Simulation summary

Within DD-RSH-CAM, P_S in CdI2-type hafnium disulphide is found to have a trap level Et − Ev (0/1-) of 0.73 eV and a trap depth Ec − Et (0/1-) of 1.38 eV.
F_i in cesium fluoroborate (Pnma) was studied in DFT-HSE06, where its trap level Et − Ev (1+/0) equals 0.48 eV, its trap depth Ec − Et (1+/0) equals 9.56 eV, its trap level Et − Ev (0/1-) equals 3.64 eV and its trap depth Ec − Et (0/1-) equals 6.40 eV.
Within DD-RSH-CAM, v_O in magnesium orthogermanate (Imma) (8i Wyckoff site with reduced coordinates (0.22, 0.25, 0.0)) is found to have a trap level Et − Ev (1-/2-) of 6.84 eV and a trap depth Ec − Et (1-/2-) of 0.07 eV.
Within r2SCAN+rVV10 with HSE06 band edges, Se_S in Tl3SbS3 (R3m) (remark: further charges may be stable) is found to have a trap level Et − Ev (2+/0) of 0.00 eV and a trap depth Ec − Et (2+/0) of 1.93 eV.
Ce on Mg's site in Mg3Al2Si3O12 (Ia-3d) was studied in r2SCAN with HSE06 band edges, where its trap level Et − Ev (2+/1+) equals 3.12 eV, its trap depth Ec − Et (2+/1+) equals 3.94 eV, its trap level Et − Ev (1+/1-) equals 6.50 eV and its trap depth Ec − Et (1+/1-) equals 0.56 eV.
Fe on Mg's site in Ba2MgGa2P4 (C2/m) was studied in r2SCAN with HSE06 band edges, where its trap level Et − Ev (3+/2+) equals 0.29 eV, its trap depth Ec − Et (3+/2+) equals 0.62 eV, its trap level Et − Ev (2+/0) equals 0.53 eV and its trap depth Ec − Et (2+/0) equals 0.38 eV.
Within r2SCAN with HSE06 band edges, F_Se in AgZn2GaSe4 (I-42m) is found to have a trap level Et − Ev (1+/1-) of 1.40 eV and a trap depth Ec − Et (1+/1-) of 0.43 eV.
O_i in lanthanum pyrosilicate (P1) was studied in DD-RSH-CAM, where its trap level Et − Ev (2+/1+) equals 1.93 eV, its trap depth Ec − Et (2+/1+) equals 5.94 eV, its trap level Et − Ev (1+/0) equals 1.94 eV, its trap depth Ec − Et (1+/0) equals 5.92 eV, its trap level Et − Ev (0/1-) equals 4.30 eV and its trap depth Ec − Et (0/1-) equals 3.56 eV.
H_i in 24R-carborundum was studied in r2SCAN with HSE06 band edges, where its trap level Et − Ev (1+/1-) equals 1.88 eV and its trap depth Ec − Et (1+/1-) equals 0.73 eV.
Te_i in Zn3Te2Se (Cc) was studied in r2SCAN+rVV10 with HSE06 band edges (remark: further charges may be stable), where its trap level Et − Ev (2+/0) equals 0.33 eV, its trap depth Ec − Et (2+/0) equals 1.89 eV, its trap level Et − Ev (0/1-) equals 2.19 eV and its trap depth Ec − Et (0/1-) equals 0.03 eV.
Within DFT-HSE06, v_Se in BaIn2Se4 (Fddd) (32h position, fractional coordinates 0.0, 0.25, 0.66) (remark: further charges may be stable) is found to have a trap level Et − Ev (2+/0) of 1.31 eV, a trap depth Ec − Et (2+/0) of 1.36 eV, a trap level Et − Ev (0/1-) of 2.49 eV and a trap depth Ec − Et (0/1-) of 0.18 eV.
H_i in Cu2CdSiTeSe3 (Cm) was studied in r2SCAN with HSE06 band edges, where its trap level Et − Ev (1+/1-) equals 0.66 eV and its trap depth Ec − Et (1+/1-) equals 0.71 eV.